## CaLaAuCu (space group F-43m)
MACE-MPA-0 (machine-learned potential) results
volume: 24.9 Å³/atom

## CsKScBiTe4 (space group P2/m)
AM05 results
volume: 36.1 Å³/atom

## Mg2Cd3S3Te2 (space group R3m)
DFT (PBEsol) results
volume: 27.6 Å³/atom

## Ga3AlPAs3 (space group P3m1), -1% biaxial strain parallel to (0001)
r2SCAN meta-GGA results
volume: 21.8 Å³/atom